DFT results

Q: What does r2SCAN give for an In atom (with a share of the trapped electrons; neighbours O at 2.11, 2.26, 2.26 and 2.30 Å; nearest metal Zn at 2.55 Å; 1.87 Å from the defect) at an O vacancy holding one H (charge -1; as H on metal; the missing O was bonded to 3 In and 1 Zn; nearest metals Zn at 1.6 Å, In at 1.9 Å, In at 2.4 Å, In at 2.4 Å and Ga at 3.5 Å) in non-crystalline InGaZnO4 (remark: not checked against measurements; a learned potential made the glass; metals trap two of the electrons, and in HSE06 such forms are almost never as stable as charge +1; without the cell's charged background, about 0.2 eV higher per unit of positive charge; with the core hole its sign may differ)?
A: The initial-state indium 1s core-electron binding energy minus its mean value in the film without defects is -0.01 eV and the initial-state ΔBE(In 1s) vs. the same atom without the defect is -0.15 eV.